Calculated properties

Crystal, Space group, Functional, Result
NiCu₂Zn₂, #65, r²SCAN, quadrupole coupling size (Cu) 8.72 MHz; highest NQR line (Cu) 4.54 MHz; field gradient Vzz (Zn) -2.01 ×10²¹ V/m²; field gradient's asymmetry (Zn) 0.19; quadrupole coupling size (Zn) 5.94 MHz; highest NQR line (Zn) 1.77 MHz
C₅H₅N₆NaO, #14, r²SCAN+rVV10, gap slope with pressure -101 meV/GPa; calculated gap slope with log volume 1.82 eV; calculated least direct gap slope with log volume 1.82 eV; hydrostatic bulk modulus 18.1 GPa